[optB88-vdW//rev-vdW-DF2] splitting of surface-bound SiH4 into adsorbed SiH3 and one hydrogen adatom on the silicon-terminated (111) face of CoSi2 precovered with 5.4 cobalt atoms per square nanometer, simulation cell of 1.12 nm² in the surface plane (remark: the same calculation in rev-vdW-DF2 missed its lab check on clean surfaces' barriers; no saddle was found on the path): proposed-path E_max relative to infinitely separated product adsorbates = 0.79 eV, energy of the highest point on the proposed path relative to the gas-phase reactant = -1.55 eV